DFT results

r2SCAN meta-GGA run on Ni6PtCu5 (Immm, No. 71) finished: saturation magnetisation μ_0M_s = 0.27 T, degree of spin polarisation at the Fermi energy = -60 %
r²SCAN+rVV10 run on K4PaNp3S8 (R-3m, No. 166) finished: saturation magnetisation μ_0M_s = 0.38 T, degree of spin polarisation at the Fermi energy = 100 %
r2SCAN meta-GGA run on CeCuSe2 (P21/c) finished: saturation magnetisation μ_0M_s = 0.13 T
r2SCAN meta-GGA run on ZrTiTaNb (F-43m) finished: saturation magnetisation μ_0M_s = 0.24 T, degree of spin polarisation at the Fermi energy = 21 %
r2SCAN meta-GGA run on Ba3Mg (Cmcm) finished: saturation magnetisation μ_0M_s = 0.012 T, degree of spin polarisation at the Fermi energy = -3 %
r2SCAN meta-GGA run on MnNi9Cu2 (P4/mmm, No. 123) finished: saturation magnetisation μ_0M_s = 0.80 T, degree of spin polarisation at the Fermi energy = -53 %
r2SCAN meta-GGA run on Hf5VFe4 (P4/mmm, No. 123) finished: saturation magnetisation μ_0M_s = 0.011 T, degree of spin polarisation at the Fermi energy = -15 %
r²SCAN+rVV10 run on Y4CBiSb (Cmcm, No. 63) finished: saturation magnetisation μ_0M_s = 0.069 T, degree of spin polarisation at the Fermi energy = 34 %
r2SCAN meta-GGA run on NpFe4Al8 (I4/mmm, No. 139) finished: saturation magnetisation μ_0M_s = 0.22 T, degree of spin polarisation at the Fermi energy = -1 %
r2SCAN meta-GGA run on Ba6PtAu (P-31c, No. 163) finished: saturation magnetisation μ_0M_s = 0.014 T, degree of spin polarisation at the Fermi energy = 2 %
r2SCAN meta-GGA run on Sc13Zr3 (Amm2, No. 38) finished: saturation magnetisation μ_0M_s = 0.20 T, degree of spin polarisation at the Fermi energy = 9 %
r²SCAN+U run on FeRu3O6 (Cmmm, No. 65) finished: saturation magnetisation μ_0M_s = 0.18 T, degree of spin polarisation at the Fermi energy = 43 %